We ran r2SCAN on orthorhombic intermetallic PdAuCu2Sn2 in Imma and found that its E_form is -0.13 eV/atom.
When tetragonal Sb2Ga2O4SeS in I4mm is calculated with PBEsol+D3(BJ), the E_form is -1.23 eV/atom.
When orthorhombic hafnium cobalt silicide (HfCoSi) in Pnma is calculated with PET-OMat-S (machine-learned potential), the E_form is -0.86 eV/atom.
We ran optB88-vdW on monoclinic PdNb2S2Se4 in C2/m (remark: doubtful: it includes the strain energy of another functional's geometry) and found that its E_form is -0.80 eV/atom.